AlBP2 in P-3m1, pressure: 6 GPa by PBE -> DOS within ~0.2 eV of EF 0.282 states/eV per atom
hexagonal Li3Sb in P63/mmc by SCAN -> E_f -0.69 eV per atom
Sr2SnZrO6 in Amm2, pressure: 2 GPa by PBE -> mean atomic volume 14.0 Å³/atom
TmCo9In2 in P6_3/mmc by PBE -> mean atomic volume 13.8 Å³/atom
ordered Sn0.125Si0.375Ge0.5 in Pmm2, under biaxial strain of +2% in the (001) plane by PBE -> E_strained − E_unstrained 6.856 meV/atom, mean in-plane normal stress in the tension-positive convention 2.285 GPa
Mg2TiGeO6 in R3, pressure: 10 GPa by r2SCAN -> average electron effective mass 1.71 m_0
InGaPSb in P3m1, on the lattice of InGaAsSb by PBEsol -> mean nearest-neighbor separation 2.601 angstrom, ⟨dNN⟩ (P site, 4-fold coordination) 2.568 angstrom
Hf2Zr3NbN6 in P3m1, shear strain of +3.6% between the [1-100] and [0001] directions by revPBE -> DOS within ~0.4 eV of EF 0.281 states/eV per atom